DFT results

crystal	symmetry	functional	result
Ag$_2$In	I4/mmm, tetragonal	r2SCAN	theoretical E$_g$ 0.00 eV
CdBeO$_2$	I$\bar{4}$2d, tetragonal	r2SCAN	non-SOC r2SCAN band gap 1.93 eV
CsNiRhF6	P312	r²SCAN+U	theoretical minimum direct band gap 2.75 eV
SrNb2V2O11	R-3m	r2SCAN	VB1–VB2 splitting 0.09 eV